DFT results

[DFT-r2SCAN] calcium metagermanate perovskite [Pnma]: attenuation length at a wavelength of 30.4 nm from time-dependent DFT = 13.0 nm, attenuation length at a wavelength of 58.4 nm from time-dependent DFT = 7.6 nm, 30.4 nm reflectivity calculated with time-dependent DFT = 3.57 %, 58.4 nm reflectivity calculated with time-dependent DFT = 11.9 %
[DFT-r2SCAN] Mg₃Fe₃P₄O₁₆ [P1]: attenuation length at a wavelength of 30.4 nm from time-dependent DFT = 23.0 nm, attenuation length at a wavelength of 58.4 nm from time-dependent DFT = 8.0 nm, 30.4 nm reflectivity calculated with time-dependent DFT = 0.64 %, 58.4 nm reflectivity calculated with time-dependent DFT = 10.2 %
[DFT-r2SCAN] Ir₂Gd₇Se₂ [Imm2]: attenuation length at a wavelength of 30.4 nm from time-dependent DFT = 17.2 nm, attenuation length at a wavelength of 58.4 nm from time-dependent DFT = 18.3 nm, 30.4 nm reflectivity calculated with time-dependent DFT = 1.3 %, 58.4 nm reflectivity calculated with time-dependent DFT = 1.58 %
[DFT-r2SCAN] MnP-type zirconium monotelluride [Pnma]: attenuation length at a wavelength of 30.4 nm from time-dependent DFT = 14.3 nm, attenuation length at a wavelength of 58.4 nm from time-dependent DFT = 47.2 nm, 30.4 nm reflectivity calculated with time-dependent DFT = 1.16 %, 58.4 nm reflectivity calculated with time-dependent DFT = 4.8 %